α-silver gallium oxide (R3̄m), temperature: 300, carriers: electrons, doping: 19
functional: r2SCAN's bands with HSE06's correction to the gap (with spin-orbit coupling)
calculated band-gap energy (incl. SOC): 2.02 eV
expt.: band gap = 2.38 eV (α, delafossite)